| Compound | Case | Method | Remark | Result |
|---|---|---|---|---|
| the aqueous cleavage of the Si-N bond of Si(OH)-NH at a corner of the cage Si4(NH)6, whose other corners bear H (a cluster model of silicon nitride) by HF with H3O⁺ | 3 further explicit waters, etchant at 1 mol/L, its parts already together, direct path with no adduct | LC-ωPBE-D3(BJ)/SMD//B3LYP-D4 | this method missed its lab check | Gibbs free energy of association of the separated reactants into the reactant complex at 25 °C -33.7 kJ/mol; Gibbs free energy of the transition state (Si–F formation, Si–N cleavage) relative to the separated reactants at 25 °C -19.4 kJ/mol; ΔG of the product complex vs. separated reactants (25 °C) -149.9 kJ/mol |
| Si-N bond-breaking reaction in wet etching of silicon nitride by aqueous HF plus H3O⁺ (cluster model Si(NHSiH3)2F-NHSiH3) | associative reaction path, 1 M etchant as a preformed complex, 3 added explicit waters | ωB97M-V/C-PCM//B3LYP-D4 | this method missed its lab check | Gibbs free energy of association of the separated reactants into the reactant complex at 25 °C 17.8 kJ/mol; Gibbs free energy change at 25 °C from the separated reactants to transition state 1 (Si-F bond-forming step) 28.7 kJ/mol; free-energy difference at 25 °C (first intermediate, an adduct, minus separated reactants) -5.0 kJ/mol; ΔG(IM2) relative to isolated reactants (adduct, T = 25 °C) -9.5 kJ/mol; Gibbs energy ΔG of transition state 2 (transfer of hydrogen) relative to the infinitely separated reactants at 25 °C -10.7 kJ/mol; G(INT3, adduct) − G(separated reactants) at 25 °C -29.5 kJ/mol |
| the aqueous oxidation of the Si-Ge bond of SiH2F-GeH3 (a cluster model of SiGe) by peracetic acid | 3 further explicit waters, etchant at 1 mol/L, multistep oxidation | PBE0-D3(BJ)/SMD//B3LYP-D4 | this method missed its lab check | Gibbs free energy of association of the separated reactants into the reactant complex at 25 °C 25.8 kJ/mol; Gibbs energy of the addition intermediate at 25 °C measured from the isolated reactants 35.3 kJ/mol; Gibbs energy of the second transition state relative to the separated reactants (Si-O forms, Ge-O forms, Si-Ge breaks and O-O breaks, 25 °C) 59.1 kJ/mol; ΔG of the product complex vs. separated reactants (25 °C) -428.8 kJ/mol |
| H2O2-mediated Nb–O bond scission in the Nb2O5 model cluster NbO(OH)2-ONbO(OH)2 in water without cleavage of the etchant's O–O bond | 3 additional explicit water molecules, 1 M etchant, pathway in which the metal first binds the incoming group | PBE0-D3(BJ)/SMD//B3LYP-D4 | this method missed its lab check; includes the metal's uptake of water; the metal may hold too few waters; forms with a further bridge, which can be much lower, were left out | Gibbs free energy of association of the separated reactants into the reactant complex at 25 °C 0.2 kJ/mol; ΔG of the first intermediate (bond unbroken, new non-aqua ligand on the metal) vs. separated reactants at 25 °C 10.5 kJ/mol; Gibbs energy ΔG of transition state 2 (transfer of hydrogen) relative to the infinitely separated reactants at 25 °C 19.1 kJ/mol; G_rel of intermediate 2 after coordination of a new non-water ligand to the metal and before bond cleavage (25 °C, reference: separated reactants) 6.4 kJ/mol; G(INT3) − G(separated reactants) at 25 °C with the bond intact and a new non-water group bound to the metal -0.5 kJ/mol; ΔG of the product complex vs. separated reactants (25 °C) -12.2 kJ/mol |
| aqueous cleavage of the Si-N bond of Si(OH)-NH at a corner of the cage Si4(NH)6, whose other corners bear H (a cluster model of silicon nitride) by water | extra explicit H2O: 3, medium: pure water, mechanism: direct with no adduct | LC-ωPBE-D3(BJ)/SMD//B3LYP-D4 | this method missed its lab check | Gibbs free energy of association of the separated reactants into the reactant complex at 25 °C 3.6 kJ/mol; Gibbs free energy of the transition state (Si–O formation, Si–N cleavage) relative to the separated reactants at 25 °C 55.2 kJ/mol; ΔG of the product complex vs. separated reactants (25 °C) -86.6 kJ/mol |
| Ge–N bond breaking by acid (H3O⁺) hydrolysis at an oxidized germanium nitride surface in water (cluster model: Ge(OH)3-NH2) | 1 M etchant, 3 more waters treated explicitly, associative channel | ωB97M-V/SMD//B3LYP-D4 | this method missed its lab check | Gibbs free energy of association of the separated reactants into the reactant complex at 25 °C -8.6 kJ/mol; Gibbs free energy change at 25 °C from the separated reactants to transition state 1 (Ge-O bond-forming step) -1.7 kJ/mol; free-energy difference at 25 °C (first intermediate, an adduct, minus separated reactants) -26.1 kJ/mol; ΔG(IM2) relative to isolated reactants (adduct, T = 25 °C) -3.3 kJ/mol; ΔG‡ for Ge-N bond cleavage via TS3 measured from the separated reactants at 25 °C 22.1 kJ/mol; ΔG of the product complex vs. separated reactants (25 °C) -46.8 kJ/mol |
| Al–O bond cleavage by Cl⁻ in the aluminum silicate cluster model Al(OH)2(H2O)-OSi(OH)3 in aqueous solution | 3 additional explicit water molecules, 1 M etchant, pathway in which the metal first binds the incoming group | PBE0-D3(BJ)/SMD//B3LYP-D4 | this method missed its lab check; includes the metal's uptake of water; the metal may hold too few waters; forms with a further bridge, which can be much lower, were left out | Gibbs free energy of association of the separated reactants into the reactant complex at 25 °C -29.2 kJ/mol; Gibbs free energy of the first transition state (Al-Cl bond formation and H transfer) relative to the separated reactants at 25 °C 24.9 kJ/mol; relative Gibbs energy ΔG of the intermediate (bond uncleaved, incoming non-water group bound to the metal, 25 °C, separated reactants as zero) 15.6 kJ/mol; Gibbs free energy of TS2 (Al–O bond cleavage) relative to the separated reactants at 25 °C 32.2 kJ/mol; ΔG of the product complex vs. separated reactants (25 °C) 2.0 kJ/mol |
| aqueous cleavage of the Ge-S bond of Ge(OH)3-SGeH3 (a cluster model of sulfur-passivated germanium) by HF2⁻ | 1 M etchant, 3 more waters treated explicitly, associative channel | ωB97M-V/SMD//B3LYP-D4 | this method missed its lab check | Gibbs free energy of association of the separated reactants into the reactant complex at 25 °C 5.3 kJ/mol; Gibbs free energy change at 25 °C from the separated reactants to transition state 1 (Ge-F bond-forming step) 37.4 kJ/mol; Gibbs energy of the addition intermediate at 25 °C measured from the isolated reactants 17.6 kJ/mol; Gibbs free energy of TS2 (Ge–S bond cleavage) relative to the separated reactants at 25 °C 62.4 kJ/mol; ΔG of the product complex vs. separated reactants (25 °C) 5.9 kJ/mol |
| the aqueous cleavage of the Zr-N bond of ZrF3-NHZr(OH)3 (a cluster model of the oxidised surface of a nitride of Zr) by water | 3 further explicit waters, in pure water, hydrolysis | PBE0-D3(BJ)/SMD//B3LYP-D4 | this method missed its lab check; includes the metal's uptake of water; the metal may hold too few waters; forms with a further bridge, which can be much lower, were left out | Gibbs free energy of association of the separated reactants into the reactant complex at 25 °C -147.0 kJ/mol; transition-state Gibbs energy with respect to the separated reactants (Zr–N scission, 25 °C) -85.0 kJ/mol; ΔG of the product complex vs. separated reactants (25 °C) -192.3 kJ/mol |
| aqueous cleavage of the Si-Ge bond of SiH-Ge at a corner of a ten-atom cage cut from silicon and capped with H, as on a (111) face, with Si elsewhere (a cluster model of SiGe) by OH⁻ | 3 more waters included explicitly, 1 mol dm⁻³ etchant, proceeds directly with no adduct | LC-ωPBE-D3(BJ)/SMD//B3LYP-D4 | this method missed its lab check | Gibbs free energy of association of the separated reactants into the reactant complex at 25 °C 31.3 kJ/mol; Gibbs free energy ΔG of transition state 1 (where Si–O forms, Si–Ge breaks and H is transferred) relative to the reactants at infinite separation at 25 °C 60.5 kJ/mol; free energy at 25 °C of the bond-cleaved intermediate with a new group on the centre, relative to the isolated reactants 31.6 kJ/mol; Gibbs energy ΔG of transition state 2 (transfer of hydrogen) relative to the infinitely separated reactants at 25 °C 62.5 kJ/mol; ΔG of the product complex vs. separated reactants (25 °C) -23.6 kJ/mol |
| Mo–O bond-breaking reaction of the MoO3 model cluster MoO2(OH)-OMoO2OH with AcOH in water | 3 additional explicit water molecules, 1 M etchant, pathway in which the metal first binds the incoming group | LC-ωPBE-D3(BJ)/SMD//B3LYP-D4 | this method missed its lab check; includes the metal's uptake of water; the metal may hold too few waters; forms with a further bridge, which can be much lower, were left out | Gibbs free energy of association of the separated reactants into the reactant complex at 25 °C 17.4 kJ/mol; ΔG of the first intermediate (bond unbroken, new non-aqua ligand on the metal) vs. separated reactants at 25 °C -9.7 kJ/mol; ΔG of TS2 vs. separated reactants (Mo–O formation, 25 °C) 32.5 kJ/mol; G_rel of intermediate 2 after coordination of a new non-water ligand to the metal and before bond cleavage (25 °C, reference: separated reactants) 8.2 kJ/mol; ΔG(TS3, H transfer) vs. separated reactants at 25 °C 14.9 kJ/mol; G(INT3) − G(separated reactants) at 25 °C with the bond intact and a new non-water group bound to the metal 18.2 kJ/mol |
| the aqueous cleavage of the Si-H bond of SiH(SiH3)2-H (a cluster model of silicon) by water | 4 further explicit waters, in pure water, associative path | DLPNO-CCSD(T)/CBS//B3LYP-D4 plus ωB97M-V/SMD solvation | this method missed its lab check | Gibbs free energy of association of the separated reactants into the reactant complex at 25 °C 27.8 kJ/mol; Gibbs energy of the addition intermediate at 25 °C measured from the isolated reactants 132.5 kJ/mol; relative Gibbs free energy of transition state 2 at 25 °C (Si–H bond cleavage plus 2 H transfers, separated reactants = 0) 141.4 kJ/mol; ΔG of the product complex vs. separated reactants (25 °C) -21.9 kJ/mol |
| Si–Ge bond cleavage in SiH(GeH3)F-GeH3 (a cluster model of SiGe) by OH⁻ in aqueous solution | 1 M etchant, 3 more waters treated explicitly, associative channel | r2SCAN-D4/SMD//B3LYP-D4 | this method missed its lab check | Gibbs free energy of association of the separated reactants into the reactant complex at 25 °C 36.8 kJ/mol; free-energy difference at 25 °C (first intermediate, an adduct, minus separated reactants) -23.2 kJ/mol; Gibbs free energy of TS2 (Si–Ge bond cleavage) relative to the separated reactants at 25 °C -12.1 kJ/mol; Gibbs free energy change at 25 °C from the separated reactants to the second intermediate, with the bond broken and a new group bonded to the central atom -19.7 kJ/mol; ΔG(TS3, H transfer) vs. separated reactants at 25 °C -25.8 kJ/mol; ΔG of the product complex vs. separated reactants (25 °C) -97.6 kJ/mol |
| the aqueous cleavage of the Si-O bond of Si(OSiH3)F2-OSiH3 (a cluster model of SiO2) by H2F3⁻ | 3 further explicit waters, etchant at 1 mol/L, associative path | r2SCAN-D4/SMD//B3LYP-D4 | this method missed its lab check | Gibbs free energy of association of the separated reactants into the reactant complex at 25 °C 16.0 kJ/mol; Gibbs free energy of the first transition state (Si-F bond formation and H transfer) relative to the separated reactants at 25 °C 25.3 kJ/mol; free-energy difference at 25 °C (first intermediate, an adduct, minus separated reactants) -2.0 kJ/mol; G(TS2) − G(separated reactants) at 25 °C (TS2: Si–F formation + 2 H transfers) 19.1 kJ/mol; ΔG(IM2) relative to isolated reactants (adduct, T = 25 °C) -10.6 kJ/mol; G(INT3, adduct) − G(separated reactants) at 25 °C -9.6 kJ/mol |
| the aqueous cleavage of the Al-Sb bond of Al(OH)2(H2O)-SbH2 (a cluster model of AlSb) by acid hydrolysis with H3O⁺ | 3 further explicit waters, etchant at 1 mol/L, hydrolysis | ωB97M-V/SMD//B3LYP-D4 | this method missed its lab check; includes the metal's uptake of water; the metal may hold too few waters | Gibbs free energy of association of the separated reactants into the reactant complex at 25 °C -9.8 kJ/mol; Gibbs energy of the first transition state relative to the separated reactants (Al-Sb breaks, 25 °C) 24.9 kJ/mol; Gibbs energy of the intermediate relative to the separated reactants (with the bond broken and no new group other than water on the metal, 25 °C) 9.3 kJ/mol; ΔG of the product complex vs. separated reactants (25 °C) -76.9 kJ/mol |
| wet-etch step in which aqueous F⁻ breaks the Si-Br bond of Si(SiH3)3-Br (a model cluster for silicon previously etched with a halogen) | 1 M etchant, 3 more waters treated explicitly, associative channel | ωB97M-V/C-PCM//B3LYP-D4 | this method missed its lab check | Gibbs free energy of association of the separated reactants into the reactant complex at 25 °C 44.3 kJ/mol; Gibbs energy of the addition intermediate at 25 °C measured from the isolated reactants -48.9 kJ/mol; ΔG of the product complex vs. separated reactants (25 °C) -54.1 kJ/mol |